{"compound": "α-cristobalite SiO2(101) surface with 4.9 single silanol groups/nm²", "system": "reaction O-Si(SiCl3)Cl2* + iPrOH → O-Si(SiCl3)Cl(OiPr)* + HCl (co-reactant's ligand exchange; following O-H* + Si2Cl6 → O-Si(SiCl3)Cl2* + HCl; the grafted Si is bonded to one O of the surface; SiCl3 = trichlorosilyl), simulation cell of area 1.63 nm²", "method": "HSE06-D3(BJ)//r2SCAN+rVV10", "remark": "r2SCAN+rVV10 missed its lab check on barriers; a higher saddle may lie on the way", "energy barrier relative to the adsorbed reactants [eV]": 0.65, "E(TS) − E(separated reactants) [eV]": -0.22, "reverse activation energy relative to the adsorbed products [eV]": 0.59}